A7 Sb, Ni(Sb) center, sublattice concentration 1/32; BEEF-vdW; electronic density of states near the Fermi level (within about 0.4 eV) 0.337 states/eV per atom